DFT results

[r²SCAN+rVV10] SnSi5P6 (No. 8) (remark: doubtful): electron effective mass m* = 0.29 m₀
[WC] WRu2In (No. 123): E_f = 0.0 eV per atom